formula	system	method	remark	¹⁷O C_Q [MHz]
low-density amorphous InGaZnO4 (5.24 g/cm³)	O atom (bonded to 2 In and 2 Zn; 3.02 Å from the defect) at an O vacancy holding one H (charge +1; as H on metal; the missing O was bonded to 2 In and 1 Zn; nearest metals In at 2.0 Å, In at 2.1 Å, Zn at 2.2 Å, Zn at 3.1 Å and Ga at 3.2 Å)	LAK on r²SCAN geometries	such values missed their lab check; a learned potential made the glass; the sign means little, as η is near 1	-3.68